Calculated properties

Within transition-state theory on HSE06-D3(BJ)//r2SCAN+rVV10, dichlorobis(cyclopentadienyl)hafnium adsorbed on a full inhibitor layer of butanethiol (bound by BuSH + OH* → C4H9S* + H2O; 3.3 per nm²), less one molecule per cell, on OH-terminated amorphous HfO2 (6.7 OH nm⁻²) (at a gas pressure of 10 Pa, in a 1.19 nm² simulation cell) (remark: not checked against measurements; one patch of a glass that a learned potential made; with estimated vibrations) is found to have a log10 of the equilibrium fractional coverage by the intact molecule, ignoring reactions (250 °C) of -5.7. CoCp(CO)2 adsorbed on Co(0001) was studied in r2SCAN+rVV10//rev-vdW-DF2 (remark: the same calculation in rev-vdW-DF2 missed its lab check; its magnetic state may differ from rev-vdW-DF2's), where its adsorption energy (negative if bound) equals -2.70 eV and its formation energy (against Co(s), CH4(g), H2O(g) and H2(g)) equals 8.52 eV. Within HSE06 on r2SCAN geometries, an O atom (bonded to 3 In and 1 Ga; to 2 In and 1 Ga without the defect; 3.90 Å from the defect) at an O vacancy (charge 0; the missing O was bonded to 3 In; nearest metals In at 1.9 Å, In at 2.1 Å, In at 2.4 Å, Ga at 3.3 Å and Ga at 3.6 Å) in a-InGaZnO4 at a low density of 4.75 g/cm³ (remark: such values missed their lab check; a learned potential made the glass) is found to have a quadrupole coupling C_Q of ¹⁷O of 3.47 MHz. Experiment gives Cr5B3 (I4/mcm) a = 5.473 Å (tetragonal). Cr5B3 in I4/mcm was studied in r2SCAN, where its lattice constant a equals 5.409 Å and its lattice constant c equals 9.863 Å.